DFT results

## Cl-covered α-cristobalite SiO$_2$(101) (Cl coverage 4.9 nm⁻²), Mo(CO)6 adsorbed, 1.63 nm² supercell
r2SCAN+rVV10 results
nearest-neighbor distance from the molecule's O to surface Cl: 3.16 angstrom
adsorbate net charge from Bader analysis: -0.02 e